Calculations on C7Th8 (space group Fm-3m, no. 225) with DFT (r2SCAN) yield a calculated VBM–CBM gap of 0.00 eV.

Calculations on Mn4P3Zr2 (space group Amm2, no. 38) with DFT (r2SCAN) yield a largest atom-resolved magnetic moment of 3.73 μ_B, a saturation magnetisation μ_0M_s of 1.13 T, a spin polarization ratio at the Fermi energy (absolute value) of 26 % and an E(lowest non-FM order) − E(FM) of 25 meV per magnetic atom.

Calculations on orthorhombic MgGeN2 (space group Pna21) with AFQMC on cohesion (against r2SCAN) yield a ΔE_coh (AFQMC − DFT) of 0.05 eV/atom.

Calculations on GaMn2Pt5 (space group Cmmm, no. 65) with DFT (r2SCAN) yield a ρ of 16.11 g cm⁻³, an energy above the convex hull of competing phases of -30 meV atom⁻¹, a cohesive energy (E_coh) of 5.37 eV/atom and a D(E_F) of 0.28 per eV per atom.

With DFT (r2SCAN), we obtain for CoRh2O4 (space group Fd-3m) a mean atomic volume of 11.0 Å³ per atom.

Calculations on SSeSi (space group P2_1/c, no. 14) (scheme: MBD-FI, parts: layers) with HSE06+TS yield an exfoliation energy from HSE06 with the Tkatchenko–Scheffler correction of 12.3 meV Å⁻².

Calculations on Eu2Ga3Ir (space group Cm, no. 8) with DFT (r2SCAN) yield a rigidity modulus of 23.5 GPa and a Young's modulus of 62 GPa.

Calculations on BaMnF6 (space group R-3m) with r2SCAN+U (remark: the magnetic order is undecided) yield a net magnetization of 0.38 Bohr magnetons per atom.

With r2SCAN+rVV10, we obtain for NbW4 (space group R-3m, no. 166) a formation energy from the elements of -0.05 eV/atom.

With DFT (r2SCAN), we obtain for BaAl2C2 (space group P-3m1) a rigidity modulus of 91 GPa and a Young's modulus of 214 GPa.

Calculations on the (100) surface plane of cubic titanium disulfide with DFT (r2SCAN) yield a surface energy σ of 0.44 J m-2.

With diffusion Monte Carlo on cohesion (with LDA's fixed nodes), we obtain for F8Mg3Na2 (space group R-3m, no. 166) an E_coh (DMC) of 4.67 eV/atom.